Calculated properties

crystal	space group	method	energy of formation [eV/atom]
As2Cl	C2/m	r²SCAN+rVV10	-0.36